formula & case & functional & remark & average phonon-defect scattering rate at 0.5 THz [ns⁻¹] & average phonon-defect scattering rate at 1 THz [ns⁻¹] & average phonon-defect scattering rate at 1.5 THz [ns⁻¹] & average phonon-defect scattering rate at 2 THz [ns⁻¹] & average phonon-defect scattering rate at 3 THz [ns⁻¹] & average phonon-defect scattering rate at 4 THz [ns⁻¹] \\
\hline
GaAs & interstitial Al atom (Al_{i}), N_defect = 1e20 cm^-3, charge state +1, free-carrier scattering omitted & r2SCAN + T-matrix and Boltzmann transport & this method missed its lab check on dopants that give free carriers; the defect's scattering is probably a little low & 0.045 & 1.1 & 31 & 86 & 67 & 84 \\